1. orthorhombic Hf₃ZrV₄Sn₄ in Amm2: DFT (PBEsol) (remark: doubtful: the cell and its end members may not have kept one structure) formation energy referenced to the I4/mmm phases of HfVSn and ZrVSn -0.147 meV atom⁻¹